Simulation summary

We ran LAK on r2SCAN geometries on an O atom (bonded to 1 In and 2 Ga; 2.39 Å from the defect) at interstitial H (charge -1; as H on metal; nearest metals In at 1.8 Å, Ga at 2.1 Å, In at 2.3 Å, Ga at 3.3 Å and In at 3.4 Å) in In-Ga-O in the amorphous phase (In:Ga at. ratio 1:1) (remark: such values missed their lab check; a learned potential made the glass; usually not the lowest form at this charge) and found that its ¹⁷O quadrupole coupling C_Q (eQV_zz/h) is 5.21 MHz.

We ran rev-vdW-DF2 on Al/Ru-terminated RuAl(110) with one Ru atom 4.2 Å below the surface replaced by N (N relaxes off the site) and found that its Δz of N from the topmost clean-surface atoms (positive outward) is -3.11 Å, its N displacement from the ideal lattice site is 2.15 Å, its N–Al nearest-neighbour distance is 1.83 Å, its N–Ru nearest-neighbour distance is 2.05 Å, its atoms-in-molecules (AIM) charge of nitrogen is -1.60 e and its maximum host-atom displacement Δr_max is 0.42 Å.

We ran optB88-vdW//rev-vdW-DF2 on Pt5P2 [C2/c] (remark: not checked against measurements) and found that its E_f (from solid Pt and black phosphorus) is -0.36 eV per atom.

When Mo(111) slab with a NH3 adsorbate layer (1.2 nm² cell) is calculated with harmonic free energies on r2SCAN+rVV10//rev-vdW-DF2 (remark: rough, and ignores reactions), the θ_eq at 200 °C and 10 Pa NH3 is 0.8 per nm², the θ_eq at 300 °C and 10 Pa NH3 is 0.0 per nm² and the θ_eq at 400 °C and 10 Pa NH3 is 0.0 per nm².

We ran LDA on PBEsol geometries on randomly placed Si atoms on Ni sites in NiSi [Pnma] (3.1 per 100 lattice sites, or 6% of the Ni sites) (remark: a cell changed shape, which a film might not allow) and found that its N(E_F) is 0.33 states/(eV atom).

When the gas-phase reaction PCl2(NEt2) → PCl2 + NEt2 is calculated with PBE0-D3(BJ) (remark: not checked against measurements), the bond dissociation energy at 298 K (as an enthalpy) is 287.0 kJ mol⁻¹ and the reaction entropy at 298 K and 1 bar is 188 J/(mol K).

We ran GGA-PBEsol on the band of the scissor of SiH2 bonded to two Si (2 modes per cell) at the reacting site before the step H* + H* → H2(g) (with one atom from each of two neighbouring top atoms that aren't dimerised (SiH-H and SiH-H); each site atom also has an outer H) on H-terminated Si(001)-(2×1) (2.4 nm² cell) (remark: not checked against measurements; rough, from few k-points) and found that its IR intensity per cell summed over both in-plane directions is 21 km/mol.

We ran HSE on the point defect C_{O} in alpha-aluminum(III) oxide [No. 167] (charge +1, spin 1/2, about C1 symmetry, nucleus: O with 1 C at 1.56 Å and 3 Al at 1.86 to 2.06 Å, 1.56 Å from the atom with the most spin) (remark: this charge is never the stable one) and found that its ¹⁷O Fermi contact term is -2.73 MHz, its oxygen-17 anisotropic hyperfine constant b, defined by A∥ = a + 2b is -6.52 MHz, its electric quadrupole interaction constant eQV_zz/h of O-17 is -8.49 MHz, its EFG asymmetry parameter η is 0.37, its integrated spin magnetization in the atom's Voronoi volume is 0.027 electrons and its l = 1 component of the spin population in the atom's PAW sphere is 0.014 electrons.